formula & symmetry & experimental value & method & result \\
\hline
manganese oxyhydroxide & Cm & MnO(OH) (monoclinic, P21/c): formation enthalpy = -577 kJ/mol (298 K) & PBEsol & formation energy -1.43 eV/atom \\
CuVF8 & P-1 & - & r2SCAN+U & formation energy -2.33 eV/atom \\
Os4W7V5 & P2 & - & r2SCAN & net magnetic moment 0.00 μB/atom \\
AgNiCl4 & P2/m & - & r2SCAN+U & calculated least direct gap 0.37 eV \\
CsPdH & Cmcm & - & r2SCAN & density 5.01 g/cm³; energy above competing phases -40 meV/atom; cohesive energy 2.67 eV/atom \\
Mn4BaO8 & I4/m & - & r2SCAN & net magnetic moment 0.00 μB/atom \\
HgZnS2 & I-42d & - & r2SCAN & formation energy -0.59 eV/atom \\
VMnO3 & Cc & - & r2SCAN & net magnetic moment 0.00 μB/atom \\
Sn4ZnCs2 & P2/c & - & PBE & formation energy -0.20 eV/atom \\
cesium tetrachloropalladate(II) & P4/mmm & - & HSE06 & calculated least direct gap 3.38 eV \\
Mn5Ca3O12 & R3 & - & r2SCAN & net magnetic moment 0.00 μB/atom \\
UNi2O6 & P312 & - & r2SCAN & formation energy -1.98 eV/atom \\